DFT results

Compound; Space group; Case; Method; Remark; Result
Ga₂GeS; I4̄2d; bands: hse06, direction: fastest, kelvin: 300, field: 100, length: 50, height: 0.19; ensemble Monte Carlo (on r2SCAN's valleys corrected by HSE06, with an input set by hand); with an input chosen by hand; "peak electron drift velocity 1.34 10⁷ cm/s; field required for 90% of maximum electron velocity 5.1 kV/cm; drop in electron drift velocity from its peak to its value at twice the peak field 17 %; electron drift velocity vd at E = 100 kV/cm 0.91 10⁷ cm/s; ensemble-averaged electron energy at a field strength of 100 kV/cm 0.465 eV; transient electron drift velocity averaged over the initial 50 nm at 100 kV/cm 3.01 10⁷ cm/s"
ordered Mg₀.₇₅Hg₀.₂₅Se; I4̄2m; bands: hse06, direction: fastest, kelvin: 300, field: 100, length: 50; ensemble Monte Carlo (on r2SCAN's valleys corrected by HSE06); -; "peak electron drift velocity 1.57 10⁷ cm/s; field required for 90% of maximum electron velocity 53 kV/cm; electron peak-velocity field 71 kV/cm; drop in electron drift velocity from its peak to its value at twice the peak field 29 %; electron drift velocity vd at E = 100 kV/cm 1.39 10⁷ cm/s; ensemble-averaged electron energy at a field strength of 100 kV/cm 0.507 eV"
AgZn₂BO₄; I4̄2m; bands: hse06, direction: fastest, kelvin: 300, field: 100, length: 50, deformation: 2.0; ensemble Monte Carlo (on r2SCAN's valleys corrected by HSE06, with an input set by hand); with an input chosen by hand; "peak electron drift velocity 2.32 10⁷ cm/s; field required for 90% of maximum electron velocity 320 kV/cm; electron drift velocity vd at E = 100 kV/cm 1.09 10⁷ cm/s; ensemble-averaged electron energy at a field strength of 100 kV/cm 0.059 eV; transient electron drift velocity averaged over the initial 50 nm at 100 kV/cm 1.03 10⁷ cm/s; Monte Carlo electron mobility along the field 190 cm²/Vs"
K₂CuNbSe₄; Fddd; -; ensemble Monte Carlo (on r2SCAN's valleys corrected by HSE06); still rising where the simulation ends; peak electron drift velocity 0.29 10⁷ cm/s
MgZn₂S₃; Cmc2₁; bands: hse06, direction: fastest, kelvin: 300, field: 100, length: 50, mass: 0.22, screening: 0.09; ensemble Monte Carlo (on r2SCAN's valleys corrected by HSE06, with an input set by hand); with an input chosen by hand; "peak electron drift velocity 1.74 10⁷ cm/s; field required for 90% of maximum electron velocity 90 kV/cm; electron peak-velocity field 120 kV/cm; drop in electron drift velocity from its peak to its value at twice the peak field 37 %; electron drift velocity vd at E = 100 kV/cm 1.67 10⁷ cm/s; ensemble-averaged electron energy at a field strength of 100 kV/cm 0.183 eV"
Y₂ScN₃; P3̄m1; -; ensemble Monte Carlo (on r2SCAN's valleys corrected by HSE06); with imaginary phonons left out, still rising where the simulation ends; peak electron drift velocity 2.80 10⁷ cm/s
AuIn3O6; C2/m; bands: hse06, direction: fastest, kelvin: 300, field: 280, length: 50; ensemble Monte Carlo (on r2SCAN's valleys corrected by HSE06); -; "peak electron drift velocity 2.24 10⁷ cm/s; field required for 90% of maximum electron velocity 160 kV/cm; electron drift velocity vd at E = 280 kV/cm 2.23 10⁷ cm/s; ensemble-averaged electron energy at a field strength of 280 kV/cm 0.374 eV; transient electron drift velocity averaged over the initial 50 nm at 280 kV/cm 2.36 10⁷ cm/s; Monte Carlo electron mobility along the field 340 cm²/Vs"
BeCdSi2As4; I-4; -; ensemble Monte Carlo (on r2SCAN's valleys corrected by HSE06); -; "peak electron drift velocity 0.702 10⁷ cm/s; field required for 90% of maximum electron velocity 41 kV/cm; Monte Carlo electron mobility along the field 360 cm²/Vs; ensemble-averaged electron energy at a field strength of 100 kV/cm 0.154 eV; transient electron drift velocity averaged over the initial 50 nm at 100 kV/cm 0.80 10⁷ cm/s; electron drift velocity vd at E = 100 kV/cm 0.69 10⁷ cm/s"
Li₂SnN₂; P3̄m1; bands: hse06, direction: fastest, kelvin: 300, field: 300, length: 50, alpha: 0.1; ensemble Monte Carlo (on r2SCAN's valleys corrected by HSE06, with an input set by hand); with an input chosen by hand; "peak electron drift velocity 2.43 10⁷ cm/s; field required for 90% of maximum electron velocity 160 kV/cm; electron peak-velocity field 220 kV/cm; drop in electron drift velocity from its peak to its value at twice the peak field 31 %; electron drift velocity vd at E = 300 kV/cm 2.17 10⁷ cm/s; ensemble-averaged electron energy at a field strength of 300 kV/cm 0.699 eV"
Cu₂ZnSiSe₂S₂; C2; bands: hse06, direction: fastest, kelvin: 300, field: 100, length: 50, height: 0.15; ensemble Monte Carlo (on r2SCAN's valleys corrected by HSE06, with an input set by hand); with an input chosen by hand; "peak electron drift velocity 0.93 10⁷ cm/s; field required for 90% of maximum electron velocity 18 kV/cm; drop in electron drift velocity from its peak to its value at twice the peak field 14 %; electron drift velocity vd at E = 100 kV/cm 0.72 10⁷ cm/s; ensemble-averaged electron energy at a field strength of 100 kV/cm 0.214 eV; transient electron drift velocity averaged over the initial 50 nm at 100 kV/cm 1.07 10⁷ cm/s"
ordered Ga₀.₅Al₀.₅N; P3m1; bands: hse06, direction: fastest, kelvin: 300, field: 100, length: 50, height: 2.29; ensemble Monte Carlo (on r2SCAN's valleys corrected by HSE06, with an input set by hand); with an input chosen by hand; "peak electron drift velocity 2.95 10⁷ cm/s; field required for 90% of maximum electron velocity 220 kV/cm; electron peak-velocity field 310 kV/cm; drop in electron drift velocity from its peak to its value at twice the peak field 31 %; electron drift velocity vd at E = 100 kV/cm 2.05 10⁷ cm/s; ensemble-averaged electron energy at a field strength of 100 kV/cm 0.084 eV"
Ga7BN8; Cm; -; ensemble Monte Carlo (on r2SCAN's valleys corrected by HSE06); -; "peak electron drift velocity 2.61 10⁷ cm/s; transient electron drift velocity averaged over the initial 50 nm at 300 kV/cm 2.72 10⁷ cm/s; electron drift velocity vd at E = 300 kV/cm 2.60 10⁷ cm/s"
CdZn₂O₃; Cc; -; ensemble Monte Carlo (on r2SCAN's valleys corrected by HSE06); -; "peak electron drift velocity 2.79 10⁷ cm/s; field required for 90% of maximum electron velocity 120 kV/cm; Monte Carlo electron mobility along the field 840 cm²/Vs; transient electron drift velocity averaged over the initial 50 nm at 300 kV/cm 3.65 10⁷ cm/s"
Zn2InSbO6; R3; -; ensemble Monte Carlo (on r2SCAN's valleys corrected by HSE06); -; "peak electron drift velocity 2.59 10⁷ cm/s; field required for 90% of maximum electron velocity 270 kV/cm; Monte Carlo electron mobility along the field 210 cm²/Vs; ensemble-averaged electron energy at a field strength of 300 kV/cm 0.487 eV; transient electron drift velocity averaged over the initial 50 nm at 300 kV/cm 2.32 10⁷ cm/s; electron drift velocity vd at E = 300 kV/cm 2.50 10⁷ cm/s"
BaCd₂O₃; Imm2; bands: hse06, direction: fastest, kelvin: 300, field: 300, length: 50, screening: 0.1943; ensemble Monte Carlo (on r2SCAN's valleys corrected by HSE06, with an input set by hand); with an input chosen by hand; "peak electron drift velocity 1.97 10⁷ cm/s; field required for 90% of maximum electron velocity 250 kV/cm; electron drift velocity vd at E = 300 kV/cm 1.93 10⁷ cm/s; ensemble-averaged electron energy at a field strength of 300 kV/cm 0.372 eV; transient electron drift velocity averaged over the initial 50 nm at 300 kV/cm 1.90 10⁷ cm/s; Monte Carlo electron mobility along the field 120 cm²/Vs"
InNbO4; P2/c; bands: hse06, direction: fastest, kelvin: 300, field: 300, length: 50, height: 0.6; ensemble Monte Carlo (on r2SCAN's valleys corrected by HSE06, with an input set by hand); with an input chosen by hand, with couplings borrowed from higher states; "peak electron drift velocity 1.26 10⁷ cm/s; field required for 90% of maximum electron velocity 1100 kV/cm; drop in electron drift velocity from its peak to its value at twice the peak field 20 %; electron drift velocity vd at E = 300 kV/cm 0.64 10⁷ cm/s; ensemble-averaged electron energy at a field strength of 300 kV/cm 0.055 eV; transient electron drift velocity averaged over the initial 50 nm at 300 kV/cm 0.63 10⁷ cm/s"